Computed values

Crystal  Space group  System  Theory  Remark  Result
alpha-quartz GeO2  P3121  vacancy of Ge next to a vacancy of O, charge -2, atom: Ge with 5 O at 1.81 to 1.93 Å, 2.2 Å from the defect  HSE06 ΔSCF on r²SCAN geometries  such values missed their lab check; an unsure alignment  core-level Ge 2p binding-energy shift (relative to the perfect crystal) -1.06 eV
Ge(001) with an overlayer of GeO₂  -  Ge atom (bonded to 3 O at 1.76 Å and 1 Ge at 2.42 Å; 0.3 Å into the amorphous GeO2 from the interface) in a stack  r²SCAN ΔSCF on HSE06 geometries  atoms' shifts narrowly missed their lab check; one small model of the interface; includes this model's interface dipole  core-level Ge 2p binding-energy shift (relative to the mean line inside the Ge) 1.31 eV
diamond-cubic Ge  Fd-3m  Bi on Ge's site next to Bi on Ge's site, at the measured lattice, charge 0, atom: Ge with 3 Ge at 2.42 to 2.48 Å and 1 Bi at 2.66 Å, 2.7 Å from the defect  HSE06 ΔSCF on r²SCAN geometries  such values missed their lab check; one k-point can split like atoms by about 0.3 eV  core-level Ge 2p binding-energy shift (relative to the perfect crystal) -0.21 eV
wurtzite AlN  P6₃mc  complex of a substitutional Hf impurity at the Al site and a substitutional Ge impurity at the Al site, charge -2, atom: Ge with 3 N at 2.01 to 2.14 Å and 1 Hf at 2.47 Å, part of the defect  HSE06 ΔSCF on r²SCAN geometries  such values missed their lab check  core-level Ge 2p binding-energy shift (relative to Ge on Al's site at charge +1) -3.72 eV